First-principles data

formula & symmetry & case & method & remark & result \\
\hline
zinc-blende AlAs & F-43m & Ir on Al's site & HSE06 & spin-orbit coupling matters here, and is left out; less sure for a partly filled d or f shell & E(0/+) - E$_{VBM}$ 0.68 eV; E$_{CBM}$ - E(0/+) 1.40 eV; E(-/0) - E$_{VBM}$ 1.53 eV; E$_{CBM}$ - E(-/0) 0.56 eV \\
monoclinic HfO2 & P21/c & W on Hf's site, net spin 2 μB at charge -2 and 1 μB at charge -3, in a metastable form at charge -2 & HISS & one charge is never the lowest (negative U); the same atoms are lower as another defect; this method missed its lab check & E(3-/2-) - E$_{VBM}$ 6.13 eV; E$_{CBM}$ - E(3-/2-) 0.45 eV \\